First-principles data

WC predicts that NbRuNiCu [Pmmm, No. 47] (remark: doubtful: the average over energy may be far from the value at the Fermi level itself, and can even change the other way) has a density of states N(E) averaged over approximately EF ± 0.2 eV of 0.270 states/eV per atom.

PET-OMat-S (machine-learned potential) gives Nb₂Ni [I4/mcm, No. 140] (remark: without LO-TO splitting) an ω_max(Γ) of 319 cm^-1.

DFT (r2SCAN) predicts that TiIrAl5 [P4/mmm] has an e-ph resistivity at room temperature (I ∥ ab) of 18.10 micro-ohm cm, an e-ph resistivity at room temperature (I ∥ c) of 21.36 micro-ohm cm, an EPC constant λ of 0.435 and an electronic mean free path at room temperature of 8.052 nm.

hybrid DFT (HSE06) predicts that HfTiGe₂Te₂ [P4mm, No. 99] has a lowest Γ-point phonon frequency excluding acoustic modes (imaginary reported as negative) of 90.15 cm^-1.

DFT (PBEsol) gives AgHg₂Ga [R3m, No. 160] (remark: without LO-TO splitting) an ω_max(Γ) of 152 cm^-1.

Stillinger-Weber (force field) gives Cd₄Zn₃S₅Te₂ [R3m, No. 160] (under biaxial strain of -1% in the (0001) plane) a lowest Γ-point phonon frequency excluding acoustic modes (imaginary reported as negative) of 29.49 cm^-1.

DFT (PBEsol) gives L12-ordered Au₃Cu (strained +2.4% in shear between [110] and [001]) (remark: without LO-TO splitting) an ω_max(Γ) of 171 cm^-1.

DFT (PBEsol) gives Cd₄SSeTe₂ [R3m, No. 160] (at a pressure of 3 GPa) a lowest Γ-point phonon frequency excluding acoustic modes (imaginary reported as negative) of 47.32 cm^-1.